First-principles data

La6PtO12 (R-3) by DFT (r2SCAN) → La 5d PDOS per atom integrated over occupied states 1.1, occupied La 5d band center relative to the valence band maximum -2.12 eV, La 4f PDOS per atom integrated over occupied states 0.2, occupied La 4f band center relative to the valence band maximum -1.22 eV, Pt 5d PDOS per atom integrated over occupied states 7.1, occupied Pt 5d band center relative to the valence band maximum -4.85 eV
orthorhombic Sr-Ag-Al compound SrAg$_2$Al$_5$ (Immm) by DFT (r2SCAN) → Ag 4d PDOS per atom integrated over occupied states 9.7, DOS-weighted average of E − E$_F$ over occupied Ag 4d states -6.25 eV, Al 3p PDOS per atom integrated over occupied states 2.4, DOS-weighted average of E − E$_F$ over occupied Al 3p states -3.46 eV
orthorhombic cesium magnesium scandium sulfide CsMgScS$_3$ (Cmcm) by r2SCAN+rVV10 → Cs 5p PDOS per atom integrated over occupied states 6.0, occupied Cs 5p band center relative to the valence band maximum -7.49 eV, Sc 3d PDOS per atom integrated over occupied states 1.6, S 3p PDOS per atom integrated over occupied states 5.1, occupied S 3p band center relative to the valence band maximum -1.60 eV
tetragonal Ti$_4$SiP (P4/mcc) by DFT (r2SCAN) → Ti 3d PDOS per atom integrated over occupied states 3.0, DOS-weighted average of E − E$_F$ over occupied Ti 3d states -1.56 eV, Si 3p PDOS per atom integrated over occupied states 3.1, DOS-weighted average of E − E$_F$ over occupied Si 3p states -3.57 eV, P 3p PDOS per atom integrated over occupied states 3.7, DOS-weighted average of E − E$_F$ over occupied P 3p states -4.83 eV
monoclinic La-Ga-Sn compound La$_4$Ga$_2$Sn$_5$ (P2/m) by DFT (r2SCAN) → Ga 4p PDOS per atom integrated over occupied states 2.2, DOS-weighted average of E − E$_F$ over occupied Ga 4p states -2.59 eV, Sn 5s PDOS per atom integrated over occupied states 1.4, DOS-weighted average of E − E$_F$ over occupied Sn 5s states -7.29 eV, Sn 5p PDOS per atom integrated over occupied states 2.6, DOS-weighted average of E − E$_F$ over occupied Sn 5p states -2.36 eV
monoclinic Pt-Cu compound Pt$_5$Cu$_7$ (P2) by DFT (r2SCAN) → Pt 5d PDOS per atom integrated over occupied states 9.1, DOS-weighted average of E − E$_F$ over occupied Pt 5d states -3.33 eV, Cu 3d PDOS per atom integrated over occupied states 9.8, DOS-weighted average of E − E$_F$ over occupied Cu 3d states -2.51 eV
Er2Ti2O7 (Fd-3m) by DFT (r2SCAN) → Er 5d PDOS per atom integrated over occupied states 1.1, occupied Er 5d band center relative to the valence band maximum -3.05 eV, Ti 3d PDOS per atom integrated over occupied states 1.9, occupied Ti 3d band center relative to the valence band maximum -3.27 eV, O 2p PDOS per atom integrated over occupied states 4.9, occupied O 2p band center relative to the valence band maximum -2.30 eV
Fe3TiSn2(PO4)6 (R3) by r2SCAN+U → Fe 3d PDOS per atom integrated over occupied states 5.6, occupied Fe 3d band center relative to the valence band maximum -6.69 eV, Ti 3d PDOS per atom integrated over occupied states 1.9, occupied Ti 3d band center relative to the valence band maximum -5.02 eV, Sn 5s PDOS per atom integrated over occupied states 1.6, occupied Sn 5s band center relative to the valence band maximum -3.96 eV
tetragonal Sc-Ag-In compound Sc$_4$AgIn$_3$ (P4/mmm) by DFT (r2SCAN) → In 5p PDOS per atom integrated over occupied states 2.5, DOS-weighted average of E − E$_F$ over occupied In 5p states -2.54 eV
Ho3WB7 (Cmcm) by DFT (r2SCAN) → Ho 5d PDOS per atom integrated over occupied states 2.1, DOS-weighted average of E − E$_F$ over occupied Ho 5d states -3.16 eV, W 5d PDOS per atom integrated over occupied states 4.7, DOS-weighted average of E − E$_F$ over occupied W 5d states -3.56 eV, B 2p PDOS per atom integrated over occupied states 2.5, DOS-weighted average of E − E$_F$ over occupied B 2p states -3.85 eV
cubic calcium silver rhodium oxide CaAg$_3$Rh$_4$O$_{12}$ (Im$\bar{3}$) by DFT (r2SCAN) → Ag 4d PDOS per atom integrated over occupied states 9.2, DOS-weighted average of E − E$_F$ over occupied Ag 4d states -4.63 eV, Rh 4d PDOS per atom integrated over occupied states 7.1, DOS-weighted average of E − E$_F$ over occupied Rh 4d states -3.23 eV, O 2p PDOS per atom integrated over occupied states 4.9, DOS-weighted average of E − E$_F$ over occupied O 2p states -4.32 eV
monoclinic thallium uranium selenide TlUSe$_3$ (C2/m) by r2SCAN+rVV10 → Tl 6s PDOS per atom integrated over occupied states 1.9, occupied Tl 6s band center relative to the valence band maximum -4.49 eV, Tl 6p PDOS per atom integrated over occupied states 0.9, U 6d PDOS per atom integrated over occupied states 2.6, U 5f PDOS per atom integrated over occupied states 2.8, occupied U 5f band center relative to the valence band maximum -1.15 eV